BPSe4 [I-4] by optB86b-vdW (remark: doubtful: it includes the strain energy of another functional's geometry) → E_form -0.06 eV/atom
Sn4SeTe3 [P2/c] by PBEsol → calculated gap between the highest occupied and lowest unoccupied levels 0.020 eV
Mg9LaGa3 [P-1], Pb at the Mg position (12-fold site), 1 in 18 by SG4 → density of states N(E) averaged over approximately EF ± 0.4 eV 0.419 states/eV per atom
Ta4NbC4 [I4/m], (001) face, 6.7 Å film by r2SCAN (remark: doubtful) → density of states N(E) averaged over approximately EF ± 0.2 eV 0.356 states/eV per atom
Sr2CrTaO6 [I4/m], Na substituting for Sr, 1 in 8 by r2SCAN (remark: not the ground state) → calculated maximum gap around the Fermi energy 1.890 eV, calculated gap between the highest occupied and lowest unoccupied levels 0.000 eV
Na2CdTiO4 [I-4], (100) surface, 7.6 Å film by r2SCAN+D3(BJ)-ATM → ionization potential 5.80 eV
NbAu2 [P6/mmm], W at the Nb position, 1 in 9 by r2SCAN (remark: doubtful) → substitution energy E_sub 2.11 eV
Ca2Pd3AuAl4 [P-4m2], Zr at the Ca position, 1 in 8 by PBEsol → density of states N(E) averaged over approximately EF ± 0.4 eV 0.538 states/eV per atom
LuSb2O4Cl [P4/mmm] by r2SCAN → a-axis length 3.745 Å, unit-cell parameter c 8.754 Å
Au2SnS2Te [Cmc21] by r2SCAN (remark: doubtful: it includes the strain energy of another functional's geometry) → E_form -0.16 eV/atom
MgHgS2 [Pna21] by PET-OMat-S (machine-learned potential) → volume 24.9 A^3/atom
CdZn4Se4Te [I-4m2], (100) surface, 8.2 Å film by mBEEF → calculated minimum direct band gap 1.959 eV
Mg6Bi2N [Fm-3m] by LAK → volume 20.8 A^3/atom
RhSeI [P21/m] by HSE06+D3 (remark: doubtful: two programs disagree under rev-vdW-DF2) → a-axis length 6.299 Å
TaNbMo2 [Cmm2] by HSE12 → density of states N(E) averaged over approximately EF ± 0.2 eV 0.556 states/eV per atom, average Fermi velocity 6.982 10⁵ m/s
Al5As2Sb3 [Cm], (010) face, 6.3 Å film by HSE12s → ionization potential 5.52 eV
Ca5LaAg4Ga2 [I4mm], far pair by PBEsol (remark: doubtful) → binding energy Eb of the defect pair (negative for attraction) -0.267 eV
VFeMo6B8 [Cm] by PET-OMat-S (machine-learned potential) → transverse acoustic velocity vT in polycrystalline form 4.317 km/s, Debye temperature derived from elastic moduli 664.5 K
tin disulfide (SnS2) [R-3m], Lu at the Sn position (site 1 of 2), 1 in 12 by HSEsol → calculated maximum gap around the Fermi energy 1.722 eV, calculated gap between the highest occupied and lowest unoccupied levels 0.000 eV, net spin magnetization integrated over the cell 1 μB, largest atomic spin magnetic moment 0.123 μB [measured: undoped SnS2 (P-3m1): band gap 2.2 eV (298 K, direct)]
CoNiAuAgSn4 [Cm] by AM05 (remark: doubtful: it includes the strain energy of another functional's geometry) → Ni2AuAgSn4–Co2AuAgSn4 mixing energy (C2/m endmembers as reference) 1.718 meV/atom
RuSn2 [I4/mcm], Mg at the Sn position, 1 in 16 by optB88-vdW → density of states N(E) averaged over approximately EF ± 0.4 eV 0.686 states/eV per atom
CoAl2Si2 [C2/m] by PBEsol → E_form -0.33 eV/atom
Pd6CuAs [I4/mmm] by optPBE-vdW → density of states N(E) averaged over approximately EF ± 0.2 eV 0.603 states/eV per atom
LaPdAuGe2 [P4/nmm], (100) surface, 8.8 Å film by vdW-DF-cx (remark: doubtful: it includes the strain energy of another functional's geometry) → specific surface energy 1.40 J/m²